(011) Cd$_{2}$CuO$_{8}$P$_{2}$ surface [No. 2], Cd-terminated, with O beneath by r2SCAN meta-GGA → E$_{SS}$ − E$_{V}$ (filled surface states) 0.25 eV, tensile surface stress τ averaged over in-plane directions -0.9 N/m
(001) Al$_{3}$Au$_{2}$Sr surface [No. 12], terminated by a half layer of Sr, with Al beneath by r2SCAN meta-GGA → work function Φ 3.0 eV
BaAgSeF [P4/nmm], Sr on Ag's site, in the growth that favours it most by r²SCAN with HSE06 band edges (remark: further charges may be stable) → defect formation energy with E$_{F}$ halfway between the VBM and CBM 2.04 eV
chalcopyrite As$_{2}$BeSn, Sn-on-As antisite defect by r²SCAN with HSE06 band edges → number of unpaired spins in charge state +1 0.00, number of unpaired spins in charge state 0 1, number of unpaired spins in charge state -1 0.00